First-principles data

At the r2SCAN+rVV10 level, the titanium tin nitride Ti6SnN3 (P63/mmc) shows a W_adh with MgO(001) (DFT, r²SCAN+rVV10) of 0.93 J m⁻² and a ratio of work of adhesion to work of cohesion for the interface with MgO(001) (DFT, r2SCAN+rVV10) of 0.21.

At the r2SCAN+rVV10 level, the hafnium aluminum nitride Hf5Al3N (P63/mcm) shows a W_adh with MgO(001) (DFT, r²SCAN+rVV10) of 1.26 J m⁻².

At the r2SCAN+rVV10 level, V2ReCo intermetallic (Fm-3m) (partner: MgO(001)) shows a W_adh with MgO(001) (DFT, r²SCAN+rVV10) of 2.50 J m⁻² and a ratio of work of adhesion to work of cohesion for the interface with MgO(001) (DFT, r2SCAN+rVV10) of 0.35.

According to r2SCAN+rVV10, the titanium vanadium carbide TiV2C (P4/nmm) (partner: MgO(001)) has a W_adh with MgO(001) (DFT, r²SCAN+rVV10) of 2.43 J m⁻².

According to r2SCAN+rVV10, ScZrTaOs3 (P4mm) (partner: MgO(001)) has a W_adh with MgO(001) (DFT, r²SCAN+rVV10) of 1.38 J m⁻².

According to r2SCAN+rVV10, TiVC2 (R-3m) (partner: MgO(001)) has a W_adh with MgO(001) (DFT, r²SCAN+rVV10) of 2.16 J m⁻², a ratio of work of adhesion to work of cohesion for the interface with MgO(001) (DFT, r2SCAN+rVV10) of 0.59 and an excess energy per unit area of the interface with MgO(001) (r²SCAN with rVV10 nonlocal correlation) of 0.92 J m⁻².

According to r2SCAN+rVV10, V2W2Re intermetallic (I4/mmm) (partner: MgO(001)) has a W_adh with MgO(001) (DFT, r²SCAN+rVV10) of 2.59 J m⁻².

According to r2SCAN+rVV10, MnTaN (P4/nmm) (partner: MgO(001)) has a W_adh with MgO(001) (DFT, r²SCAN+rVV10) of 2.03 J m⁻², a ratio of work of adhesion to work of cohesion for the interface with MgO(001) (DFT, r2SCAN+rVV10) of 0.68 and an excess energy per unit area of the interface with MgO(001) (r²SCAN with rVV10 nonlocal correlation) of 0.72 J m⁻².